Computed values

Compound  Space group  Case  Functional  Remark  Result
amorphous phase of InGaZnO₄ (270 K/ps quench)  -  O atom (bonded to 3 In; to 3 In and 1 Zn without the defect; 3.34 Å from the defect) at interstitial H (charge +1; as a hydroxyl; nearest metals Ga at 2.5 Å, In at 2.7 Å, Zn at 3.0 Å, In at 3.2 Å and Ga at 3.6 Å)  LAK on r2SCAN geometries  such values missed their lab check; a learned potential made the glass  C_Q(¹⁷O) 3.00 MHz
wurtzite AlN  P6₃mc  tungsten interstitial, isotropic average, with 1e20 neutral defects per cm³  HSE06 (partly with r2SCAN force constants) + T-matrix and Boltzmann transport  the same calculation in r2SCAN missed its lab check; from a small supercell, whose images affect the defect strongly  lattice thermal conductivity κL at 300 K for a boundary mean free path of 20 nm 22.2 W/mK; lattice thermal conductivity κL at 300 K for a boundary mean free path of 100 nm 37.3 W/mK; lattice thermal conductivity κL at 300 K for a boundary mean free path of 1000 nm 51.9 W/mK
aqueous species GaF₄(H₂O)₂⁻  -  octahedral coordination, spin singlet  B3LYP-D4/C-PCM with no outer waters  -  harmonic frequency of the highest-energy normal mode 3825 cm^-1
dissociative attachment process e + NiHCl → H + NiCl⁻ in the gas phase  -  -  CCSD(T)//ωB97X-D3(BJ)  not checked against measurements; a ground state's spin is unsure  reaction threshold energy from thermochemistry at 0 K 1.07 eV